Computed values

| Compound | System | Functional | Remark | Energy barrier of the most facile single hop [eV] |
|---|---|---|---|---|
| amorphous Cu<sub>50</sub>Zr<sub>50</sub> with one added P atom | seeded in the largest open-volume sites and relaxed, site-averaged | RPBE on r²SCAN geometries | the same calculation in r2SCAN missed its lab check; a learned potential made the glass; some hops end in hardly any well; single hops understate the barrier to diffusion | 0.99 |